1. Sn3HfF12 in P-1: r²SCAN bulk modulus 13 GPa
2. Mg8Bi2O11 in P2_1: r2SCAN+U density 5.58 g/cm³, energy above competing phases 37 meV/atom
3. B3AsO6 in P2_12_12_1: r2SCAN+rVV10 volume 13 Å³/atom
4. SnAl2BeP4 in I-4: r2SCAN+rVV10 shear modulus 53 GPa, Young's modulus 131 GPa
5. Cs2InAlO4 in I-4: r²SCAN net magnetic moment 0.0 μB/atom
6. Nb5Ge3B in I4/mcm: r²SCAN net magnetic moment 0.0 μB/atom
7. SrCaO(O2) in P4/nmm: r²SCAN shear modulus 56 GPa, Young's modulus 141 GPa
8. Ti2Sc2O7 in Fd-3m, (210) slab: r²SCAN (remark: perhaps lowered by a distortion) surface energy 1.2 J/m2
9. NpSrO4 in Cmmm: HSE06 calculated band gap 3.4 eV
10. Al3Np in Pm-3m: r²SCAN density 6.80 g/cm³, energy above competing phases 31 meV/atom, cohesive energy 4.13 eV/atom, states at Fermi level 0.48 per eV per atom; vs experimental value: density = 6.817 g/cm³ (X-ray density)
11. Sc6Se5S in C2/m, (10-1) slab: r²SCAN work function 2.9 eV
12. MoB2O6 in P2/c: r²SCAN net magnetic moment 0.0 μB/atom
13. Hg8Cu16Si7PoTe32 in P-42m: r²SCAN net magnetic moment 0.0 μB/atom
14. BeFe4GeB2 in I4/mcm: r²SCAN shear modulus 115 GPa, Young's modulus 289 GPa
15. SnAcGe in Imma, (001) slab: r²SCAN surface energy 0.6 J/m2
16. W11CrAl8O48 in P2: HSE06 calculated band gap 4.2 eV